First-principles data

monoclinic lead mercury tin selenide Pb2HgSn3Se6 [C2/m], uniaxial strain ε = -3% along [010]; r2SCAN; wavenumber of the lowest-lying optical phonon at the Brillouin zone centre (negative if imaginary) -48.26 cm⁻¹